Calculated properties

Compound & Space group & System & Theory & Result \\
\hline
HfGe$_{4}$SiN$_{8}$ & C2/m & -2.25% [001] uniaxial strain, lateral dimensions fixed & GGA-PBEsol & electron band mass 0.28 m₀ \\
NbScH$_{2}$ & Pmmm & +3.6% equibiaxial strain in (100), other strain components zero & GGA-PBE & average nearest-neighbor distance 1.990 Å; shortest Sc nearest-neighbour distance 2.077 Å; longest Sc bond length in the first coordination shell 2.077 Å \\
tellurium(II) iodide (TeI$_{2}$) & P4$_{2}$/mnm & under an applied pressure of 2 GPa & LDA & calculated E$_{g}$ 0.00 eV \\
In$_{2}$AlScN$_{4}$ & P2/m & +2% equibiaxial strain in (001), other strain components zero & PET-OMAD-S (machine-learned potential) & strain energy per atom 12.83 meV atom⁻¹; mean in-plane stress σ$_{∥}$ (positive = tensile) 8.726 GPa \\